We ran r²SCAN on La3Sn2Ge2 in Immm and found that its La 5d partial density of states at the Fermi level per eV per La atom is 0.57, its La 4f partial density of states at the Fermi level per eV per La atom is 0.073, its Sn 5s partial density of states at the Fermi level per eV per Sn atom is 0.025, its Sn 5p partial density of states at the Fermi level per eV per Sn atom is 0.29, its Ge 4s partial density of states at the Fermi level per eV per Ge atom is 0.037 and its Ge 4p partial density of states at the Fermi level per eV per Ge atom is 0.21. When Mg$_{2}$TiAu$_{3}$ in P4/mmm is calculated with r²SCAN, the Ti 3d partial density of states at the Fermi level per eV per Ti atom is 1.35 and the Au 5d partial density of states at the Fermi level per eV per Au atom is 0.073. We ran r²SCAN on Zr2Fe2GeSiC in Cm and found that its Zr 4d partial density of states at the Fermi level per eV per Zr atom is 0.42, its Fe 3d partial density of states at the Fermi level per eV per Fe atom is 0.40, its Ge 4s partial density of states at the Fermi level per eV per Ge atom is 0.006, its Ge 4p partial density of states at the Fermi level per eV per Ge atom is 0.089, its Si 3p partial density of states at the Fermi level per eV per Si atom is 0.10 and its C 2p partial density of states at the Fermi level per eV per C atom is 0.077. When BaSr$_{3}$In$_{2}$ in Pmc2$_{1}$ is calculated with r²SCAN, the Ba 5d partial density of states at the Fermi level per eV per Ba atom is 0.38, the Sr 4d partial density of states at the Fermi level per eV per Sr atom is 0.33, the In 5s partial density of states at the Fermi level per eV per In atom is 0.010 and the In 5p partial density of states at the Fermi level per eV per In atom is 0.91. We ran r²SCAN on YPtSn$_{2}$ in P4/nmm and found that its Y 4d partial density of states at the Fermi level per eV per Y atom is 0.38, its Pt 5d partial density of states at the Fermi level per eV per Pt atom is 0.16, its Sn 5s partial density of states at the Fermi level per eV per Sn atom is 0.059 and its Sn 5p partial density of states at the Fermi level per eV per Sn atom is 0.21. When V2WCr3 in Cmmm is calculated with r²SCAN, the V 3d partial density of states at the Fermi level per eV per V atom is 0.82, the W 5d partial density of states at the Fermi level per eV per W atom is 0.36 and the Cr 3d partial density of states at the Fermi level per eV per Cr atom is 0.57. When In$_{2}$Ti$_{3}$S$_{8}$ in C2/m is calculated with r²SCAN, the In 5s partial density of states at the Fermi level per eV per In atom is 0.029, the In 5p partial density of states at the Fermi level per eV per In atom is 0.019, the Ti 3d partial density of states at the Fermi level per eV per Ti atom is 0.27 and the S 3p partial density of states at the Fermi level per eV per S atom is 0.014. When TaPd$_{4}$Au$_{4}$ in I4/mmm is calculated with r²SCAN, the Ta 5d partial density of states at the Fermi level per eV per Ta atom is 0.89, the Pd 4d partial density of states at the Fermi level per eV per Pd atom is 0.15 and the Au 5d partial density of states at the Fermi level per eV per Au atom is 0.084. When YScPtGa in Amm2 is calculated with r²SCAN, the Y 4d partial density of states at the Fermi level per eV per Y atom is 0.76, the Sc 3d partial density of states at the Fermi level per eV per Sc atom is 0.74, the Pt 5d partial density of states at the Fermi level per eV per Pt atom is 0.18, the Ga 4s partial density of states at the Fermi level per eV per Ga atom is 0.020 and the Ga 4p partial density of states at the Fermi level per eV per Ga atom is 0.71. We ran r²SCAN on AgAu$_{5}$Zn$_{8}$ in I$\bar{4}$ and found that its Ag 4d partial density of states at the Fermi level per eV per Ag atom is 0.026, its Au 5d partial density of states at the Fermi level per eV per Au atom is 0.056 and its Zn 3d partial density of states at the Fermi level per eV per Zn atom is 0.005. We ran r²SCAN on ThRu in Cmcm and found that its Th 6d partial density of states at the Fermi level per eV per Th atom is 0.45, its Th 5f partial density of states at the Fermi level per eV per Th atom is 0.14 and its Ru 4d partial density of states at the Fermi level per eV per Ru atom is 0.38. We ran r²SCAN on Ca$_{2}$Au$_{8}$Sn in C2/m and found that its Ca 3d partial density of states at the Fermi level per eV per Ca atom is 0.28, its Au 5d partial density of states at the Fermi level per eV per Au atom is 0.081, its Sn 5s partial density of states at the Fermi level per eV per Sn atom is 0.070 and its Sn 5p partial density of states at the Fermi level per eV per Sn atom is 0.63. We ran r²SCAN on Sc$_{4}$Mo$_{2}$Si$_{3}$C$_{3}$ in C2/c and found that its Sc 3d partial density of states at the Fermi level per eV per Sc atom is 0.29, its Mo 4d partial density of states at the Fermi level per eV per Mo atom is 0.49, its Si 3p partial density of states at the Fermi level per eV per Si atom is 0.17 and its C 2p partial density of states at the Fermi level per eV per C atom is 0.068. When Sr$_{2}$PtAg in P4/mmm is calculated with r²SCAN, the Sr 4d partial density of states at the Fermi level per eV per Sr atom is 0.64, the Pt 5d partial density of states at the Fermi level per eV per Pt atom is 0.10 and the Ag 4d partial density of states at the Fermi level per eV per Ag atom is 0.020. When Sc$_{4}$Rh$_{2}$In$_{5}$ in P2/m is calculated with r²SCAN, the Sc 3d partial density of states at the Fermi level per eV per Sc atom is 0.62, the Rh 4d partial density of states at the Fermi level per eV per Rh atom is 0.25, the In 5s partial density of states at the Fermi level per eV per In atom is 0.039 and the In 5p partial density of states at the Fermi level per eV per In atom is 0.38. We ran r²SCAN on TiCoPtGa in F$\bar{4}$3m and found that its Ti 3d partial density of states at the Fermi level per eV per Ti atom is 0.39, its Co 3d partial density of states at the Fermi level per eV per Co atom is 0.089, its Pt 5d partial density of states at the Fermi level per eV per Pt atom is 0.090, its Ga 4s partial density of states at the Fermi level per eV per Ga atom is 0.004 and its Ga 4p partial density of states at the Fermi level per eV per Ga atom is 0.078.